Computed values

Pm-3m AuZn(110) on F-43m CdSe(110) by r2SCAN+rVV10 (remark: this method failed a lab check: work of separation) => ideal work of separation 0.88 J/m^2
amorphous La0.9Ca0.1O1.45–Si interface by dielectric-dependent PBE0 (remark: a learned potential made the glass; this method failed its lab check) => calculated band-gap energy of the gate insulator 4.762 eV
Ge→Sn substitution at the TiGe2(010)/Ge(001) junction interface, 1.24×10¹⁴ per cm² by DFT-r2SCAN (remark: the contact is strongly strained; an idealized interface; this method failed its lab check) => relative energy when substituting for Ge in the bulk-like region of Ge (main interface site = 0) 0.35 eV, E(Ge site, 7th Ge atomic layer) − E(main interface site) 0.34 eV, energy difference ΔE (substitutional site in the 3rd Ge atomic plane minus main interfacial site) 0.15 eV, energy for Ge-site substitution in the second atomic layer of Ge with respect to the main interfacial site 0.03 eV, substitutional impurity energy in the first atomic plane of germanium, referenced to the principal interfacial site 0.00 eV, relative energy (Ge site in bulk-like TiGe2 vs. main interface site) 0.40 eV
interstitial copper segregated at the TiSi(111)/Si(001) interface, 1.12×10¹⁴ per cm² by DFT-r2SCAN (remark: another sort of site lies lower; a nearly equal site gives another shift; an idealized interface; this method failed its lab check) => segregation energy from bulk Si -1.60 eV, E_seg (relative to bulk TiSi) -2.10 eV, dopant energy difference (TiSi interior minus Si interior) 0.49 eV, change in the conduction-band Schottky barrier with dopant segregation (doped − undoped) -0.11 eV
BaGe0.25Zr0.75O3/SrSn0.5Zr0.5O3, strained to SrSn0.5Zr0.5O3 (001) by a dielectric-dependent hybrid + SOC (remark: this method failed a lab check: barrier for electrons) => conduction-band edge of SrSn0.5Zr0.5O3 above that of BaGe0.25Zr0.75O3 0.840 eV
Cmcm Hf3AlN(001) on R-3m CuAlO2(11-20) by r2SCAN+rVV10 => minimum distance across the interface d_min 2.13 Å, interface dipole 1.20 eV
MgCu2-type ZrW2 (111) on top of InSe (0001) [P-6m2] by r2SCAN+rVV10 with HSE06 band edges (remark: this method failed a lab check: a barrier's change between two metals on one substrate) => Schottky barrier height for electrons 0.65 eV, Schottky barrier height for holes 0.46 eV
AlAs (001)–PdGe interface by r2SCAN with HSE06 band edges (remark: this method failed a lab check: a barrier's change between two contacts on one III–V crystal; this method failed a lab check: a barrier's change between two nitrides or other such compounds on Si or Ge) => Schottky barrier height for electrons 0.94 eV, Schottky barrier height for holes 1.06 eV
cubic SiGe (110)/cubic CuCl (110) by r2SCAN+rVV10 (remark: this method missed its lab check) => valence-band edge of SiGe above that of CuCl 0.29 eV, conduction-band edge of SiGe above that of CuCl 0.08 eV
orthorhombic Pb2OClF (010) covered by orthorhombic ZrSi (010) by r2SCAN+rVV10 => minimum distance across the interface d_min 2.40 Å, interface dipole 0.28 eV
rutile-structured SnO2 (101)–Sb (0001) interface by r2SCAN+rVV10 => interfacial spacing d 2.19 Å
sillenite-type Bi12SiO20 (100)/tetragonal Sr4As2O (001) by r2SCAN+rVV10 with HSE06 band edges => valence-band edge of Bi12SiO20 above that of Sr4As2O -2.73 eV
F-terminated diamond (111)–C49-TiSi2 interface by DFT-r2SCAN => interfacial energy σ -4.15 J/m^2
Pmn21 WTe2(001) on Pmmn Cu3Al(021) by r2SCAN+rVV10 => ideal work of separation 0.60 J/m^2, minimum distance across the interface d_min 2.47 Å, V_CPD -0.19 eV
InGaAs2 (001)–NiGa interface by r2SCAN with HSE06 band edges (remark: this method failed a lab check: a barrier's change between two contacts on one III–V crystal; this method failed a lab check: a barrier's change between two nitrides or other such compounds on Si or Ge) => Schottky barrier height for electrons 0.08 eV, Schottky barrier height for holes 0.44 eV
BP (001)–IrGa interface by r2SCAN with HSE06 band edges (remark: this method failed its lab check) => Schottky barrier height for electrons 1.28 eV, Schottky barrier height for holes 0.67 eV